Computed values

As3Te2S2 (space group C2/m)
functional: PET-MAD-S 1.6 (machine-learned potential)
heat of formation: 0.09 eV atom⁻¹

TaTiNb5Pd (space group Immm)
functional: WC
density of states within about 0.2 eV of the Fermi energy: 1.312 states/eV per atom

trigonal S1 Se7 Sn3 Ti1 (space group P3m1, no. 156)
functional: rev-vdW-DF2
remark: doubtful: it includes the strain energy of another functional's geometry
heat of formation: -0.55 eV atom⁻¹

hexagonal Ca-In-Sn compound CaInSn (space group P6$_3$/mmc, no. 194)
functional: DFT-HSE06
atomic volume: 27.0 Å³/atom